Simulation summary

With r²SCAN on r²SCAN+rVV10 geometries, we obtain for the reaction Si-O + HCl → Si-Cl + H-O of one molecule with one Si-O bond in amorphous SiO2 (lowest found in a search over such bonds) (remark: barely checked against measurements; a learned potential made the glass; probably about 0.2 eV too low, to judge by coupled cluster on molecules; a higher saddle may lie on the way) a saddle-point energy (isolated molecule + pristine glass taken as zero) of 0.96 eV.
With optB88-vdW//r²SCAN+rVV10, we obtain for the reaction N-H* + MoO2Cl2 → N-MoO2Cl* + HCl at a full inhibitor layer of phenol (bound by phenol → C6H5O* + H*; 1.7 per nm²), less one molecule per cell, on non-crystalline Si3N4 with 4.3 surface NH2 and 4.3 surface NH per square nanometer (1.16 nm² cell) (remark: not checked against measurements; its edge-sharing tetrahedra may be unusually reactive; one patch of a glass that a learned potential made; the slab has a lower form) a transition-state energy relative to the separated reactants of -0.61 eV, an activation barrier from the adsorbed state of 0.87 eV and an energy of the separated products relative to the separated reactants of -0.34 eV.
Calculations on the reaction MoCl5 → MoCl4* + Cl* at a full inhibitor layer of bis(dimethylamino)dimethylsilane (bound by SiMe2(NMe2)2 → SiC6H17N2* + ½ H2; 1.9 per nm²) on bare ruthenium(0001) (1.57 nm² cell) with optB88-vdW//r²SCAN+rVV10 (remark: not checked against measurements; an unconfirmed saddle; the inhibitors move aside, over an unknown barrier) yield a transition-state energy relative to the separated reactants of -3.87 eV and an increase in TS energy caused by the inhibitor, relative to the uninhibited surface, each at its best site of 1.09 eV.
Calculations on the reaction Hf(MeCp)2Me(OMe) → Hf(MeCp)2(OMe)* + Me* (Hf(MeCp)2Me(OMe) = methoxo(methyl)bis(methylcyclopentadienyl)hafnium) at a full inhibitor layer of butanethiol (bound by BuSH → C4H9S* + ½ H2; 6.1 per nm²) on bare copper(111) (1.48 nm² cell) with optB88-vdW//r²SCAN+rVV10 (remark: not checked against measurements; a surface atom is drawn up, over an unknown barrier; from a constrained structure, not a true saddle) yield a transition-state energy relative to the separated reactants of 2.11 eV, an activation barrier from the adsorbed state of 2.88 eV and an increase in TS energy caused by the inhibitor, relative to the uninhibited surface, each at its best site of 2.51 eV.
With r²SCAN+rVV10, we obtain for the reaction O-[C5H13O2Si]* + Hf(NMe2)4 → O-Hf(NMe2)3* + [C5H13O2Si]NMe2* (Hf(NMe2)4 = tetrakis(dimethylamido)hafnium) at a full inhibitor layer of trimethoxy(propyl)silane (bound by Si(nPr)(OMe)3 + H* → SiC5H13O2* + CH4O; 2.5 per nm²) on amorphous HfO2 with 6.7 OH per nm² (1.19 nm² cell) (remark: not checked against measurements; from a constrained structure, not a true saddle; one patch of a glass that a learned potential made) a transition-state energy relative to the separated reactants of 2.65 eV and an activation barrier from the adsorbed state of 3.34 eV.
With rev-vdW-DF2//r²SCAN+rVV10, we obtain for the reaction Ru(tmm)(CO)3 → Ru(tmm)(CO)2* + CO (Ru(tmm)(CO)3 = tricarbonyl(trimethylenemethane)ruthenium) at a full inhibitor layer of butylphosphonic acid (bound by BuPO3H2 + OH* → PC4H10O3* + H2O; 5.4 per nm²) on amorphous Al2O3 surface with an OH density of 7.2 nm⁻² (1.11 nm² cell) (remark: not checked against measurements; a structure isn't fully relaxed; a surface atom is drawn up, over an unknown barrier; from a constrained structure, not a true saddle; one patch of a glass that a learned potential made; the reference layer relaxed to a lower form; the slab has a lower form) a transition-state energy relative to the separated reactants of 15.30 eV, an activation barrier from the adsorbed state of 15.80 eV and an increase in TS energy caused by the inhibitor, relative to the uninhibited surface, each at its best site of 14.43 eV.
Calculations on the reaction Si-CH3 + H2S → Si-SH + CH4 of one molecule with one Si-CH3 bond in hydrogenated amorphous silicon carbonitride (a-SiCN:H, 39 at.% H, Si36N22C28H54 cell) (mean over 3 typical bonds) with r²SCAN+rVV10 (remark: barely checked against measurements; the glass is a bond-switching model; probably about 0.2 eV too low, to judge by coupled cluster on molecules) yield a saddle-point energy (isolated molecule + pristine glass taken as zero) of 2.02 eV and a barrier to reaction from the molecule's energetically most favourable state beside the bond of 2.35 eV.
Calculations on the reaction HfCp(OMe)3 → Hf(C5H5)(OMe)2* + OMe* (HfCp(OMe)3 = (cyclopentadienyl)trimethoxohafnium) at a full inhibitor layer of acetic acid (bound by AcOH → C2H3O2* + ½ H2; 7.4 per nm²), less one molecule per cell, on bare tungsten(110) (1.48 nm² cell) with rev-vdW-DF2//r²SCAN+rVV10 (remark: not checked against measurements; from a constrained structure, not a true saddle; the inhibitors move aside, over an unknown barrier) yield a transition-state energy relative to the separated reactants of 3.46 eV, an activation barrier from the adsorbed state of 3.66 eV and an increase in TS energy caused by the inhibitor, relative to the uninhibited surface, each at its best site of 6.23 eV.
Calculations on the reaction SiPh(OMe)3 → C9H13O3Si* + H* (by C-H scission, with the H going to the surface's N; SiPh(OMe)3 = trimethoxy(phenyl)silane) on clean TiN(100) (1.16 nm² cell) with rev-vdW-DF2//r²SCAN+rVV10 (remark: r2SCAN+rVV10 missed its lab check on barriers) yield a transition-state energy relative to the separated reactants of -0.68 eV.
With r²SCAN+rVV10, we obtain for the reaction [C4H9S]* + Hf(NMe2)4 → NMe2* + [C4H9S]Hf(NMe2)3 (Hf(NMe2)4 = tetrakis(dimethylamido)hafnium) at a full inhibitor layer of butanethiol (bound by BuSH → C4H9S* + ½ H2; 5.9 per nm²), less one molecule per cell, on bare molybdenum(110) (1.54 nm² cell) (remark: not checked against measurements; from a constrained structure, not a true saddle) a transition-state energy relative to the separated reactants of 4.83 eV and an activation barrier from the adsorbed state of 5.41 eV.